Task: estimate the GGA-PBEsol result for RbCs$_{3}$H$_{4}$Se$_{4}$ (No. 1).
Answer: mean separation ⟨d⟩ between rubidium and its 10 closest neighbors 3.527 Å